monoclinic HfO₂, Fe at an interstitial site (Feᵢ), charge +1, spin 3/2, about Ci symmetry, nucleus: Hf with 7 O at 2.04 to 2.24 Å, 3.8 Å from the atom with the most spin, mean of 2 alike by PBEsol on HSE06 geometries (remark: hardly checked against measurements for such a metal; the isotropic part lacks core polarization) => ¹⁷⁷Hf Fermi contact hyperfine interaction 2.32 MHz, ¹⁷⁷Hf anisotropic hyperfine parameter b (A∥ = a + 2b) 0.28 MHz